Simulation summary

compound & symmetry & system & theory & remark & result & lab value \\
\hline
CuHfNS & No. 166 & (11-20) face, 7.2 Å film & PET-OMat-S (machine-learned potential) & - & surface energy 0.88 J/m² & - \\
Ni2SnSb & Pmmn & - & PBEsol+DMFT & - & largest lasting moment of a d shell in the paramagnet 0.065 μB; largest instantaneous moment of a d shell 0.965 μB & - \\
GePtSi2Zr2 & No. 31 & (100) face, 6.0 Å film & r2SCAN & - & surface energy 1.59 J/m² & - \\
GaGeMn & No. 129 & Pt_Ge defect, 1 in 8 & r2SCAN & - & density of states within about 0.4 eV of the Fermi level 0.447 states/eV per atom; spin polarisation near the Fermi level 0.54 %; net spin moment of the cell 18.96 μB; largest spin moment on one atom 2.751 μB & - \\
CuLi5O4 & - & slab cut parallel to the (100) plane, about 10 Å thick (on the ordered crystal's own axes) & PBEsol & - & ionization potential 4.26 eV & - \\
IrO3 & No. 167 & (11-20) face, 12.0 Å film & r2SCAN+D3(BJ)-ATM & - & density of states within about 0.2 eV of the Fermi level 0.490 states/eV per atom & - \\
Cu5NiSe8 & No. 216 & - & WC & doubtful: it includes the strain energy of another functional's geometry & energy of formation 0.01 eV per atom & - \\
ordered W0.25Mo0.75STe & No. 25 & neutral Mo_Te defect (next to 3 Mo), 24-atom cell, from the pure elements & SCAN+rVV10 & doubtful: it includes the strain energy of another functional's geometry & defect formation energy 4.52 eV & - \\
Ba2Pt2Al & R-3m & (11-20) surface, 6.5 Å film & HSE06 & - & calculated band gap 0.00 eV & - \\
CrO4Ru & No. 65 & - & PBEsol & - & calculated band gap 0.00 eV & - \\
MnS & No. 119 & Fe_Mn defect, 1 in 16 & v2-sregTM & - & net spin moment of the cell 1.007 μB; largest spin moment on one atom 4.158 μB & - \\
GaAl5As3Sb3 & Pm & neutral Al-on-Sb antisite (site 2 of 3), 48-atom cell & DSH & doubtful & calculated widest gap near the Fermi level 0.783 eV; calculated gap between filled and empty levels 0.783 eV & - \\
CdF6GaIn & No. 149 & S_F defect, 1 in 18 & PBEsol & - & net spin moment of the cell 1 μB & - \\
thortveitite (Sc2Si2O7) & C2/m & Y substituting for Sc, 1 in 6 & vdW-DF-C09 & - & calculated widest gap near the Fermi level 4.413 eV; calculated gap between filled and empty levels 4.413 eV & - \\
Ag4Al3 & C2/m & - & r2SCAN & - & volume 16.4 Å³ per atom & - \\
LaN2 & No. 139 & - & r2SCAN & - & energy of formation -0.99 eV per atom & - \\
CoC4N2H4Cl2 & No. 65 & isolated sheet, 1 layer & r2SCAN & - & electron affinity 4.34 eV & - \\
Hf3Ti2C2N3 & Imm2 & (010) surface, 8.9 Å film & r2SCAN & - & surface energy 1.61 J/m² & - \\
ordered Mg0.375Cd0.25Zn0.375Se & No. 6 & Ga_Zn defect (site 2 of 3), 1 in 6 & HSE06 & doubtful & calculated widest gap near the Fermi level 1.366 eV; net spin moment of the cell 0.500 μB; largest spin moment on one atom 0.093 μB & - \\
ZrSiO4 & I41/amd & - & TM & - & calculated widest gap near the Fermi level 4.778 eV; calculated gap between filled and empty levels 4.778 eV & band gap 6.5 eV (body-centred tetragonal, approximate experimental value) \\
Ga2AlAsSe3 & Cm & (010) surface, 9.7 Å film & WC & doubtful: it includes the strain energy of another functional's geometry & surface energy 0.49 J/m² & - \\
MoO4Sr & No. 14 & (001) face, 10.5 Å film & HSE06 & - & surface energy 0.31 J/m² & - \\
Co6FeNi2 & No. 71 & - & SevenNet-l3i5 (machine-learned potential) & - & bulk modulus 137 GPa & - \\
F6FeNb & No. 225 & - & r2SCAN+rVV10 & - & largest spin moment on one atom 3.697 μB & - \\
Ag3BiTe4 & No. 12 & S_Te defect (next to 4 Ag and 2 Bi), 1 in 12 & HSE06 & - & density of states within about 0.4 eV of the Fermi level 0.351 states/eV per atom & - \\
Nb2O5 & No. 55 & - & r2SCAN & - & density 3.678 g/cm³; mean distance to the nearest neighbour 1.848 Å; lattice constant a 5.564 Å; lattice constant b 12.18 Å; lattice constant c 3.544 Å; mean distance from Nb to its 5 nearest neighbours 1.928 Å & Nb2O5 (phase not stated): density 4.55 g/cm³ \\
CuNi2Ti & No. 123 & Pt_Ni defect, 12.5% Pt & r2SCAN & - & lattice constant a 3.067 Å; lattice constant c 5.250 Å; mean distance from the doped site to its 10 nearest neighbours 2.601 Å; change in volume per atom 2.905 % & - \\
Au3Zn & No. 187 & (11-20) face, 8.7 Å film & LDA & - & work function 4.76 eV & - \\
AsBa2BiH2Mg2 & No. 11 & - & r2SCAN & - & bulk modulus 34 GPa & - \\
Na3Ba2CaSb2Bi & Amm2 & - & PET-OMAD-S+D3(BJ) (machine-learned potential) & - & energy of formation -0.85 eV per atom & - \\
Bi3SbSc2Te9 & No. 1 & neutral Te_Sc defect (site 2 of 2), 30-atom cell, from the pure elements & HSE06+D3(BJ) & doubtful: it includes the strain energy of another functional's geometry & defect formation energy 4.21 eV & - \\
MgTi2Ir2 & P4/mbm & (101) surface, 10.9 Å film & MACE-MPA-0 (machine-learned potential) & - & surface energy 1.96 J/m² & - \\